Simulation summary

* the aqueous cleavage of the Si-Si bond of SiH(OSiH3)2-SiH3 (a cluster model of silicon's native oxide) by water (helped by NH3), 3 further explicit waters, etchant at 1 mol/L, associative path: ωB97M-V/SMD//B3LYP-D4 (remark: this method missed its lab check) electronic energy of the pre-reaction complex with respect to the separated reactants -31.0 kJ mol⁻¹, electronic energy of the first transition structure (Si–O formation accompanied by H transfer) measured from the reactants at infinite separation -12.3 kJ mol⁻¹, ΔEel (separated reactants → INT1 adduct) -48.5 kJ mol⁻¹, electronic energy change from the separated reactants to the second transition state, in which the Si–Si bond is cleaved -23.7 kJ mol⁻¹, Eel(INT2, bond cleaved, new group on the center) − Eel(separated reactants) -41.8 kJ mol⁻¹, electronic energy of TS3 (H transfer) relative to the separated reactants -35.8 kJ mol⁻¹
* Si-C bond oxidation of Si(OH)2F-CH2SiH3 (cluster model for SiC or SiCO) by aqueous peroxyacetic acid, 3 further explicit waters, etchant at 1 mol/L, multistep oxidation: ωB97M-V/SMD//B3LYP-D4 (remark: this method missed its lab check) electronic energy of the pre-reaction complex with respect to the separated reactants -45.3 kJ mol⁻¹, electronic energy of the first transition structure (Si–O formation accompanied by H transfer) measured from the reactants at infinite separation 3.4 kJ mol⁻¹, Eel(adduct intermediate) − Eel(separated reactants) -12.3 kJ mol⁻¹, Eel(product complex) − Eel(separated reactants) -367.7 kJ mol⁻¹
* aqueous-phase hydrolysis of the Si-Ge linkage by water in the Si(GeH3)(OH)2-GeH3 cluster representing SiGe, 2 further explicit waters, in pure water, associative path: ωB97M-V/SMD//B3LYP-D4 (remark: this method missed its lab check) electronic energy of the pre-reaction complex with respect to the separated reactants -43.5 kJ mol⁻¹, electronic energy of TS1 (Si–O bond formation) relative to the isolated reactants 1.9 kJ mol⁻¹, ΔEel (separated reactants → INT1 adduct) 2.7 kJ mol⁻¹, second-step (Si–Ge bond scission) transition-state electronic energy relative to the reactants at infinite separation 31.0 kJ mol⁻¹, Eel(INT2, bond cleaved, new group on the center) − Eel(separated reactants) 30.3 kJ mol⁻¹, electronic energy of TS3 (H transfer) relative to the separated reactants 49.5 kJ mol⁻¹
* aqueous cleavage of the Si-C bond of Si(OH)3-CF3 (a cluster model of a low-k film, as made or after a plasma) by F⁻, 3 further explicit waters, etchant at 1 mol/L, associative path: ωB97M-V/SMD//B3LYP-D4 (remark: this method missed its lab check) electronic energy of the pre-reaction complex with respect to the separated reactants -72.9 kJ mol⁻¹, electronic energy of TS1 (Si–F bond formation) relative to the isolated reactants -67.0 kJ mol⁻¹, Eel(adduct intermediate) − Eel(separated reactants) -103.7 kJ mol⁻¹, E_elec(TS2, Si–C breaking and H transfer) − E_elec(separated reactants) -30.9 kJ mol⁻¹, Eel(product complex) − Eel(separated reactants) -162.5 kJ mol⁻¹
* aqueous acid attack by H3O⁺ on cluster-modeled ZrO2 (ZrF3-OZr(OH)3) with hydrolytic Zr-O bond rupture, 3 further explicit waters, etchant at 1 mol/L, hydrolysis: ωB97M-V/SMD//B3LYP-D4 (remark: this method missed its lab check; includes the metal's uptake of water; the metal may hold too few waters; forms with a further bridge, which can be much lower, were left out) electronic energy of the pre-reaction complex with respect to the separated reactants -205.4 kJ mol⁻¹
* Si–O bond cleavage in the low-k organosilicate cluster model Si(CH3)(OH)2–OSi(OH)3 by two HF molecules in aqueous solution, 3 further explicit waters, etchant at 1 mol/L, its parts already together, associative path: ωB97M-V/SMD//B3LYP-D4 (remark: this method missed its lab check) electronic energy of the pre-reaction complex with respect to the separated reactants -58.8 kJ mol⁻¹, electronic energy of TS1 (Si–F bond formation) relative to the isolated reactants -6.2 kJ mol⁻¹, Eel(adduct intermediate) − Eel(separated reactants) -21.2 kJ mol⁻¹, relative electronic energy of TS2 (Si–O scission with 2 H transfers, separated reactants = 0) -20.4 kJ mol⁻¹, Eel(product complex) − Eel(separated reactants) -67.2 kJ mol⁻¹
* aqueous Si-N scission with OH⁻ as the etching species (SiF3-N(CH3)2 cluster for SiCN), 3 further explicit waters, etchant at 1 mol/L, associative path: ωB97M-V/SMD//B3LYP-D4 (remark: this method missed its lab check) electronic energy of the pre-reaction complex with respect to the separated reactants -21.7 kJ mol⁻¹, electronic energy of the first transition structure (Si–O formation accompanied by H transfer) measured from the reactants at infinite separation -19.4 kJ mol⁻¹, ΔEel (separated reactants → INT1 adduct) -135.4 kJ mol⁻¹, electronic energy of the second transition state (hydrogen transfer) with respect to the isolated reactants -108.3 kJ mol⁻¹, INT2 (adduct) electronic energy relative to infinitely separated reactants -129.9 kJ mol⁻¹, electronic energy of TS3 (2 H transfers) relative to the separated reactants -121.2 kJ mol⁻¹
* aqueous-phase hydrolysis of the Si-O linkage by water in the Si(OSiH3)(OH)2-OSiH3 cluster representing SiO2, 6 further explicit waters, in pure water, associative path: ωB97M-V/SMD//B3LYP-D4 (remark: this method missed its lab check) electronic energy of the pre-reaction complex with respect to the separated reactants -55.3 kJ mol⁻¹, electronic energy of the first transition structure (Si–O formation accompanied by H transfer) measured from the reactants at infinite separation 3.4 kJ mol⁻¹, ΔEel (separated reactants → INT1 adduct) -2.9 kJ mol⁻¹, electronic energy of the second transition state (hydrogen transfer) with respect to the isolated reactants 7.5 kJ mol⁻¹, INT2 (adduct) electronic energy relative to infinitely separated reactants 3.6 kJ mol⁻¹, electronic energy of the third saddle point (Si-O breaking) relative to the separated-reactant limit 5.3 kJ mol⁻¹
* the aqueous oxidation of the Ge-H bond of GeH3-H by H2O2 with NH3, 3 further explicit waters, etchant at 1 mol/L, its parts already together, one-step oxidation: ωB97M-V/SMD//B3LYP-D4 (remark: this method missed its lab check) electronic energy of the pre-reaction complex with respect to the separated reactants -17.5 kJ mol⁻¹, Eel(product complex) − Eel(separated reactants) -383.9 kJ mol⁻¹
* the aqueous cleavage of the Si-N bond of Si(OSi(OH)3)(OH)2-NHSiH3 (a cluster model of nitride with silica on it) by H2F3⁻, 3 further explicit waters, etchant at 1 mol/L, associative path: ωB97M-V/SMD//B3LYP-D4 (remark: this method missed its lab check) electronic energy of the pre-reaction complex with respect to the separated reactants -72.1 kJ mol⁻¹, electronic energy of TS1 (Si–F bond formation) relative to the isolated reactants -59.5 kJ mol⁻¹, Eel(adduct intermediate) − Eel(separated reactants) -118.9 kJ mol⁻¹, second-step (Si–N bond scission) transition-state electronic energy relative to the reactants at infinite separation -99.0 kJ mol⁻¹, Eel(product complex) − Eel(separated reactants) -145.6 kJ mol⁻¹
* aqueous-phase rupture of the Sn–O linkage by H3PO4 in a tin-oxo photoresist modeled as the cluster Sn(OH)3-OSn(OH)2CH3, 3 further explicit waters, etchant at 1 mol/L, a path on which the metal first binds the new group: ωB97M-V/SMD//B3LYP-D4 (remark: this method missed its lab check; includes the metal's uptake of water; the metal may hold too few waters; forms with a further bridge, which can be much lower, were left out) electronic energy of the pre-reaction complex with respect to the separated reactants -153.0 kJ mol⁻¹, Eel(product complex) − Eel(separated reactants) -168.8 kJ mol⁻¹
* attack of HF2⁻ in water that breaks the Si-Si bond (SiH2-SiH2) of cyclic SiH2(SiH2)5 (an a-Si cluster model), 3 further explicit waters, etchant at 1 mol/L, associative path: ωB97M-V/SMD//B3LYP-D4 (remark: this method missed its lab check) electronic energy of the pre-reaction complex with respect to the separated reactants -23.6 kJ mol⁻¹, E_elec rel. to isolated reactants (TS1, Si-F formation, 2 × H transfer) 12.1 kJ mol⁻¹, ΔEel (separated reactants → INT1 adduct) -2.4 kJ mol⁻¹, Eel(INT2, bond cleaved, new group on the center) − Eel(separated reactants) 27.9 kJ mol⁻¹, electronic energy of TS3 (2 H transfers) relative to the separated reactants 50.5 kJ mol⁻¹, Eel(product complex) − Eel(separated reactants) -114.0 kJ mol⁻¹